Crystal  System  Functional  Remark  q(E_F = E_VBM), a-Al2O3 [e]  q(E_F = E_CBM), a-Al2O3 [e]
interstitial H near the interface of amorphous Al2O3 on amorphous SiO2  3.5 Å into the amorphous SiO2 from interface 2, bonded to 1 O at charge +1, bonded to 2 Al at charge -1  TASK  one site in one model; shallow levels aren't counted; its depth differs with its charge  1  -1